Simulation summary

According to RPBE on rescaled rev-vdW-DF2 geometries, outward diffusion of F at the Si-terminated Mo3Si(110) surface (the most weakly bound atom of an adsorbed layer of 10.3 F atoms/nm² (7 per cell), with the others left on the surface, from its most stable site up to 2.15 Å deep to that on the surface) (remark: not checked against measurements; the saddle leads to a state with another adatom moved) has an overall classical barrier height (ZPE excluded) of 0.23 eV.

According to HSE, a complex of a missing yttrium atom and a silicon dopant on an yttrium site in C-type yttrium(III) oxide (charge -1, spin 1/2, on the Y site with 6 O at a mean 2.28 Å and the Y site with 6 O at a mean 2.28 Å, about C1 symmetry, nucleus: Y with 6 O at 2.24 to 2.35 Å, 5.32 Å from the atom with the most spin) (remark: this charge is never the stable one; the isotropic part lacks core polarization) has an A_iso(⁸⁹Y) of -0.64 MHz and a ⁸⁹Y dipolar hyperfine coupling constant T (A∥ = A_iso + 2T) of -0.18 MHz.

According to r2SCAN+rVV10, the ligand transfer F* + BCl3 → Cl* + BFCl2, which hands Cl to a top Ba atom (originally bonded to 7 F) on (111) facet of BaF₂ (1.48 nm² cell) has a d(Cl–Ba) of the new bond in the product of 3.12 Å.

At the rev-vdW-DF2//r2SCAN+rVV10 level, the reaction Al* + F* + Hdmae(g) → Al(dmae)* + HF(g) (dmae = 2-dimethylaminoethoxide) at a top Al atom (originally bonded to 6 F) on α-AlF₃(01-12) at the hexacoordinated surface site (1.92 nm² cell) (remark: not checked against measurements) shows a ΔE_uptake of the ligand of -0.71 eV.

According to PBEsol at r2SCAN's lattice, a nitrogen interstitial in 3C-carborundum (F-43m, cubic) (3C polytype, charge 0, C2v symmetry) has a N-C bond distance at the defect site of 1.385 Å.

According to GGA-PBEsol, Mn on W's site at the 1/2⟨111⟩ 71° mixed dislocation in W (Im-3m) (Burgers vector 1/2⟨111⟩, line along ⟨111⟩, glide plane (110), one defect per 8.2 Å of line) has a nearest-neighbor distance of Mn in the bulk of 2.71 Å, a net charge on the manganese atom from Löwdin population analysis, in the bulk of 0.44 e and a Hirshfeld magnetic moment of Mn in the bulk of 1.80 μ_B.

At the r2SCAN+rVV10 level, the reaction Hf-O + H2S → Hf-SH + H-O of one molecule with one Hf-O bond in amorphous phase of HfO₂ (at one 2.08 Å bond picked for a low transition state and for a low product, with the attacked Hf bonded to 6 O, and the leaving O to 3 Hf at angles of 106° and 147° to the bond) (remark: this method missed its lab check on reaction energies; a learned potential made the glass; other bonds change too; the search is unsure in glasses with a metal; the attacked bond doesn't fully break) shows a reaction energy relative to the gas-phase molecule and the pristine glass (negative = exothermic) of 0.03 eV.

At the LAK on r2SCAN geometries level, an H atom (neighbours Ga at 1.62 Å (which has 3 O), Ga at 1.75 Å (4 O); nearest O at 2.53 and 2.58 Å) at an O vacancy with one H 3.6 Å away (charge 0; as H on metal; the missing O was bonded to 2 Ga and 1 Zn; the metals nearest to the vacant site are Ga at 1.6 Å, Ga at 1.8 Å, Zn at 2.1 Å, Ga at 3.2 Å and Ga at 3.3 Å) in gallium zinc oxide (amorphous, 2 Ga per 1 Zn) (remark: a learned potential made the glass; this form is never the stable one in HSE06) shows an atomic s spin population ρ_s in the PAW sphere of 0.000 electrons.

At the rev-vdW-DF2 level, the reaction 5 TiCpCl3(g) + 63/2 SiH2I2(g) → Ti5Si3(s) + 5 CpH(g) + 21 SiHI3(g) + 15/2 SiCl2(g) + 37/2 H2(g) (remark: this method missed its lab check, putting depositions too far uphill) shows a ΔE_rxn (electronic) of 15.70 eV, a reaction free energy ΔG(T = 200 °C, p_i = 1 bar for each gas) of 6.56 eV, a reaction free energy ΔG(T = 300 °C, p_i = 1 bar for each gas) of 4.84 eV and a reaction free energy ΔG(T = 400 °C, p_i = 1 bar for each gas) of 3.08 eV.

At the r2SCAN-D4//ωB97X-D3(BJ) level, the product complex of the gas-phase silylation Ni(Me-amd)2 + SiH4 → Ni(Me-amd)(SiH3) + HMe-amd (singlet; HMe-amd: N,N'-dimethylacetamidine, Me-amd: N,N'-dimethylacetamidinate) (remark: not checked against measurements) shows an enthalpy relative to the separated reactants at 298 K of -59.8 kJ mol⁻¹.

According to RPBE on r2SCAN+rVV10 geometries, a capacitor at V = 0 (film: wurtzite Al₀.₆₇Sc₀.₃₃N (0001), both electrodes: TiN (111) with Ti termination) (8 cation planes thick, ordered alloy with zigzag chains of the rarer cation, rock-salt TiN strained to fit the film, abrupt single-domain model, with W in place of the metal of the electrode's first plane at its top interface, polarized away from the top interface) (remark: the same calculation in HSE06 missed its lab check; the electrode is strained by up to 5.6%; an electrode reconstructed) has an electron Schottky barrier height with polarization pointing away from the interface of 0.62 eV, an electron barrier Φ_e at the interface with positive bound polarization charge of 1.55 eV, a Φ_p (P pointing away from the interface) of 2.42 eV and a hole barrier height for polarization directed toward the interface of 1.50 eV.

At the HSE06+D3(BJ) level, substitutional S on the O site near the interface of amorphous HfO₂ on monolayer WS₂ (3.0 Å into the amorphous HfO2 from interface 1, at a site bonded to 3 Hf, Fermi level at the VBM of monolayer WS2, against orthorhombic S8 and O2 molecules) (remark: one site in one model; includes a wider rearrangement of the stack; not checked against measurements) shows a formation energy, charge state +1 of 4.14 eV.

According to PBE0-D3(BJ) on r2SCAN+rVV10 geometries, one Ne atom in amorphous ZrSiO4 (at one cell's bottleneck, in a ring of 5 Zr, 4 Si and 9 O atoms, centred 2.06 Å from the nearest atom of the undisturbed glass, closest contact Ne to O 2.34 Å) (remark: not checked against measurements; a learned potential made the glass) has a percolation barrier for permeation through the glass, measured from the free gas of 0.90 eV and a percolation barrier for diffusion through the glass, measured from the deepest site of 0.82 eV.

According to RPBE//r2SCAN+rVV10, a neutral Sb atom on Si's site in clean Si(001)-2×1, strained by −1.5% in its plane (2.29 nm² cell) (remark: r2SCAN+rVV10 missed its lab check; may include the trapping of the dopant's carrier; the reference's carrier lies at the surface, so it depends on that one's depth) has a layer-9-to-layer-2 segregation energy, negative values favour segregation of -0.53 eV.

According to HSE06-D3(BJ)//r2SCAN+rVV10 with a ωB97M-V cluster correction, the etch step (*O)3SiF + HCl(g) → (*O)2SiClF + *OH (HCl breaking the Si-O back bond) on a-SiO₂ (4.1 F/nm²) (at the Si that starts bonded to F at 1.56, O at 1.61, O at 1.62 and O at 1.64 Å, whose 1.64 Å bond breaks, 1.45 nm² cell) (remark: not checked against measurements; one patch of a glass that a learned potential made; one site of one small amorphous model; the surface is metastable, as it has a lower form) has a reactant adsorption energy (negative if bound) of -0.30 eV and an energy change on forming the product from the separated reactants of -0.66 eV.

At the r2SCAN+rVV10 level, Ge(100)-(2×1), with one H on each dimer atom, after replacing 4.7 H per nm² by F (1.28 nm² cell) shows an initial mean Bader charge of surface Ge later bonded to 1 added F of 0.31 e, a mean net atomic charge (Bader) after modification, surface Ge with 1 added F neighbours of 0.70 e, a ⟨d(Ge–Ge)⟩ of the intact back bonds before modification for surface Ge bonded to 1 of the added F atoms of 2.463 Å and an average length of the unbroken Ge–Ge back bonds after surface modification, for surface Ge atoms with 1 added F attached of 2.468 Å.